| compound | symmetry | system | method | remark | electron affinity [eV] |
|---|---|---|---|---|---|
| Nd3CuSnS7 | P63 | (0001) surface, ending in half a plane of S over S, from the bulk band edges | r²SCAN | 4f levels left out | 3.5 |
| TbPS4 | #142 | (112) surface plane, outermost layer S, subsurface half a plane of S and S, from the bulk band edges | r²SCAN | 4f levels left out | 4.2 |